{"compound": "Pt4Cu", "space_group": "I4/mmm", "method": "PBEsol", "formation energy [eV per atom]": -0.05}